monoclinic MnAu3Al [P21/m, no. 11]
functional: SevenNet-0 (machine-learned potential)
modulus of rigidity (Hill average): 11.60 GPa
E_Hill: 33.75 GPa
Poisson's ratio (Hill): 0.454
longitudinal wave velocity of the polycrystalline aggregate: 3.225 km s⁻¹
polycrystalline shear wave velocity: 0.932 km s⁻¹
θD from elastic constants: 123.7 K

triclinic C2Cl16Si6 [P-1, no. 2]
functional: LDA
calculated VBM–CBM gap: 4.42 eV

NaSeO4 [P-1]
functional: MVS
effective mass of electrons: 1.37 m0

rhombohedral Mg2YSbO6 [R3, no. 146]
functional: PBEsol
V/N: 11.7 Å3/atom